[r2SCAN+SOC] cubic F6 Sc1 V1 (#225) (remark: doubtful: the run may have ended in a false, metastable or unconverged electronic or spin state): computed bandgap energy = 0.0 eV